1. Sc<sub>4</sub>PdGa<sub>3</sub> (space group Pmm2, No. 25), Va<sub>Pd</sub><sup>×</sup> defect, periodic cell with 32 atoms: r2SCAN-L electronic DOS in a window of about ±0.4 eV centered on the Fermi energy 0.827 states/eV per atom
2. ordered Hf<sub>0.5</sub>Zr<sub>0.5</sub>STe (space group Cm, No. 8): r2SCAN+D3(BJ) a 14.04 angstrom, unit-cell parameter b 3.825 angstrom, length of lattice vector c 6.574 angstrom, ρ 6.013 g cm⁻³, ⟨d<sub>NN</sub>⟩ 2.652 angstrom, β angle of the conventional unit cell 112.8 deg